1. InTaO4 [Cmmm]: r2SCAN meta-GGA longest center-to-vertex distance in the Ta coordination polyhedron 2.023 Å
2. TaSi [Pnma, #62]: r2SCAN meta-GGA longest center-to-vertex distance in the Ta coordination polyhedron 2.687 Å
3. Ta3P5 [Cmcm, #63], +3% (010) biaxial strain: r2SCAN meta-GGA longest center-to-vertex distance in the Ta coordination polyhedron 2.556 Å, strain perpendicular to the (010) plane -1.672 %
4. Ti3TaNb2W3Al3 [Imm2, #44], -1% (001) biaxial strain: r2SCAN meta-GGA longest center-to-vertex distance in the Ta coordination polyhedron 2.770 Å, strain perpendicular to the (001) plane 1.442 %
5. TaPt5 [Cmmm, #65], P = 8 GPa: r2SCAN meta-GGA longest center-to-vertex distance in the Ta coordination polyhedron 2.781 Å, ΔV/V -2.735 %
6. TaPt2 [Immm, #71], P = 12 GPa: r2SCAN meta-GGA longest center-to-vertex distance in the Ta coordination polyhedron 2.825 Å, ΔV/V -3.912 %
7. TaPd5 [Cmmm], +0.8% biaxial strain in the (010) plane: r2SCAN meta-GGA longest center-to-vertex distance in the Ta coordination polyhedron 2.820 Å, strain perpendicular to the (010) plane -0.938 %
8. TaIr5 [Cmmm], -0.75% biaxial strain in the (001) plane: r2SCAN meta-GGA longest center-to-vertex distance in the Ta coordination polyhedron 2.763 Å, strain perpendicular to the (001) plane 0.610 %
9. TaW5 [Cmmm, #65], -1.2% axial strain in the [001] direction: r2SCAN meta-GGA longest center-to-vertex distance in the Ta coordination polyhedron 2.782 Å, average strain perpendicular to the loading direction 0.379 %
10. Ta2NbWRu2 [Cmmm, #65], P = 10 GPa: r2SCAN meta-GGA longest center-to-vertex distance in the Ta coordination polyhedron 2.714 Å, ΔV/V -3.500 %